{"compound": "Ba2Eu2ZnPtO8", "space_group": "Pnma", "system": "151Eu Mössbauer effect", "method": "r²SCAN", "mean isomer shift δ with respect to EuF3 [mm/s]": 1.7}
{"compound": "ScMo4", "space_group": "I4/m", "method": "r²SCAN", "remark": "metallic, and in good metals electrons carry most of the heat", "ratio of bulk modulus to shear modulus": 2.69, "longitudinal wave speed c_L [km/s]": 5.83, "S-wave velocity V_S [km/s]": 2.90, "Debye velocity [km/s]": 3.26, "Debye temperature [K]": 382, "κ_L,min [W/(m·K)]": 1.0}